Simulation summary

rVV10 predicts that a sheet of PtSnMoS6 (space group P312) (2 layers) has a cleavage energy of 0.36 J/m².

rVV10 gives a sheet of Zr2Se3Te (space group Cc) (1 layer) a cleavage energy of 0.34 J/m².

r2SCAN+D3(BJ) gives a freestanding sheet of HfSTe (space group P3m1, No. 156) (3-layer stack) a cleavage energy of 0.36 J/m².

r2SCAN+D3(BJ) gives a freestanding sheet of MoW4S7Se3 (space group Cm, No. 8) (layer count 1) a cleavage energy of 0.44 J/m².

PET-MAD-S 1.6+D3(BJ) (machine-learned potential) gives a freestanding sheet of Re2SSe3 (space group P-1, No. 2) (3-layer stack) a cleavage energy of 0.41 J/m².

r2SCAN+D3(BJ) predicts that a freestanding sheet of TaHfSe (space group P4/nmm, No. 129) (layer count 1) has a cleavage energy of 0.70 J/m².

rVV10 gives a freestanding sheet of CrPS3Te (space group C2/m, No. 12) (2-layer stack) a cleavage energy of 0.36 J/m².

rVV10 predicts that a sheet of Li2PdBr6 (space group P-31m) (3 layers) has a cleavage energy of 0.26 J/m².

PET-OMat-S+D3(BJ) (machine-learned potential) predicts that a freestanding sheet of SnHf2S6 (space group P-31m, No. 162) (3-layer stack) has a cleavage energy of 0.38 J/m².

rVV10 predicts that a freestanding sheet of TiHfS2Se2 (space group C2/m, No. 12) (4-layer stack) has a cleavage energy of 0.43 J/m².

rVV10 predicts that a freestanding sheet of W3NbS8 (space group Pm, No. 6) (layer count 1) has a cleavage energy of 0.49 J/m².

rVV10 predicts that a sheet of In2HfSe3 (space group P21/m) (2 layers) has a cleavage energy of 0.53 J/m².

rVV10 gives a sheet of BaSe2O5 (space group C2/c) (1 layer) a cleavage energy of 0.43 J/m².

PET-MAD-S 1.6+D3(BJ) (machine-learned potential) predicts that a freestanding sheet of Hf5S8Se2 (space group C2/m, No. 12) (2-layer stack) has a cleavage energy of 0.35 J/m².

LDA predicts that a freestanding sheet of Sn2TiS6 (space group R-3, No. 148) (layer count 1) has a cleavage energy of 0.20 J/m².

rVV10 gives a freestanding sheet of Ga6Te4SeS (space group Cm, No. 8) (2-layer stack) a cleavage energy of 0.36 J/m².